Computed values

r2SCAN+rVV10 gives a (31-42) slab of skutterudite Ir2Sn3Te3 a surface energy of 1.18 J/m2. r2SCAN+U+rVV10 gives NdFeO3 (Pnma) a density of 6.96 g/cm³ and an energy above competing phases of -56 meV/atom. Experiment gives it a density of 6.97 g/cm³ (orthorhombic perovskite, X-ray density). r²SCAN predicts that a (102) slab of Al5RhSc (P4/mmm) has a work function of 4.30 eV. r²SCAN gives a (131) slab of N6Sc5Y (C2/m) a surface energy of 1.26 J/m2. r²SCAN predicts that CsCl-type AuLu has a net magnetic moment of 0.00 μB/atom. r²SCAN predicts that BNiTa4 (P4/mcc) has a formation energy of -0.41 eV/atom. r2SCAN+rVV10 predicts that Hg2UO4 (P21/c) (no spin) has a density of 9.68 g/cm³ and a cohesive energy of 4.71 eV/atom. r²SCAN gives CaPd7 (Fm-3m) a volume of 15.8 Å³/atom.